Computed values

Crystal & Space group & Theory & Result \\
\hline
Mg2CdO3 & P-3m1, No. 164 & HSE06 & calculated minimum direct energy gap 3.87 eV \\
Mn2GeO6 & Cmmm & r2SCAN & crystallographic density Dx 5.57 g/cm3; decomposition energy ΔEd (compound minus competing phases) 2 meV atom⁻¹; E_coh 4.99 eV/atom \\